{"formula": "InPS₃Se", "sg": "No. 1", "xc": "hybrid DFT (HSE06)", "a-axis length [angstrom]": 5.820, "unit-cell edge length b [angstrom]": 5.930, "lattice parameter c [angstrom]": 6.139}
{"formula": "MgZr₄N₅", "sg": "No. 87", "case": "C-on-N substitution (next to 2 Mg and 4 Zr), 1 in 15", "xc": "DFT (r2SCAN)", "a-axis length [angstrom]": 7.223, "lattice parameter c [angstrom]": 4.541, "mean distance between the dopant and its 6 nearest neighbours [angstrom]": 2.265, "change in cell volume per atom [%]": 0.773}